Simulation summary

LiVN2 (I-42d, tetragonal), (114) face by r²SCAN (remark: may be polar) -> surface energy 1.86 J/m2
GaSbS4 (I-4, tetragonal), (121) face by r2SCAN+rVV10 (remark: may be polar) -> surface energy 0.40 J/m2
Na4Sn2Sb2IBr (R3m, rhombohedral), (10-14) face by r2SCAN+rVV10 (remark: may be polar) -> surface energy 0.47 J/m2
ordered Ge0.1Si0.9C (P3m1, trigonal), (10-11) face by r²SCAN (remark: may be polar) -> surface energy 3.67 J/m2
ZnZr2WO8 (P-1, triclinic), (110) face by r²SCAN -> surface energy 0.82 J/m2
NaGaBiSb3 (Pnma, orthorhombic), (001) face by r2SCAN+rVV10 -> surface energy 0.50 J/m2
Ni11BeGe4 (I41/amd), (110) surface, no spin by r²SCAN -> surface energy 1.99 J/m2
RuAl3 (I4/mmm, tetragonal), (111) face by r²SCAN -> surface energy 1.24 J/m2
Hg5CdS6 (P31m, trigonal), (11-20) face by r²SCAN -> surface energy 0.25 J/m2
AgBi3 (R-3m), (10-14) surface by r2SCAN+rVV10 -> surface energy 0.48 J/m2
VTc4Si3 (I4/mcm, tetragonal), (100) face by r²SCAN -> surface energy 2.14 J/m2
ScB12 (Fm-3m), (331) surface by r²SCAN -> surface energy 2.69 J/m2